Simulation summary

ωB97X-D3(BJ) run on gaseous SbBr⁻, doublet, anion of: antimony monobromide finished: interatomic distance d(Sb-Br) = 2.602 Å